First-principles data

compound & space group & case & theory & result \\
\hline
InAlP$_{2}$ & P-4m2 & In-site Nb (Nb$_{\mathrm{In}}$) & r2SCAN meta-GGA & distance from the Nb atom to its nearest neighbour, P (charge -1) 2.49 Å; displacement of the Nb atom from the lattice site (charge -1) 0.02 Å \\
InAl$_{3}$P$_{4}$ & P-43m & In-site Nb (Nb$_{\mathrm{In}}$), ordered alloy & r2SCAN meta-GGA & distance from the Nb atom to its nearest neighbour, P (charge +2) 2.43 Å; displacement of the Nb atom from the lattice site (charge +2) 0.02 Å; distance from the Nb atom to its nearest neighbour, P (charge +1) 2.46 Å; displacement of the Nb atom from the lattice site (charge +1) 0.01 Å; distance from the Nb atom to its nearest neighbour, P (charge 0) 2.48 Å; displacement of the Nb atom from the lattice site (charge 0) 0.01 Å \\